Simulation summary

parallel-aligned BN homobilayer undergoing in-plane interlayer translation from Ab Bc to Ab Ca registry, anion sites in capitals, lowest plane first, at a biaxial strain of +1% by rev-vdW-DF2 (remark: not checked against measurements; sensitive to the choice of valence shells) → EDW (shear wall, FK model) 0.708 eV/nm, tensile domain wall energy (Frenkel-Kontorova model) 1.114 eV/nm, width of a tensile domain wall in the Frenkel–Kontorova model 10.75 nm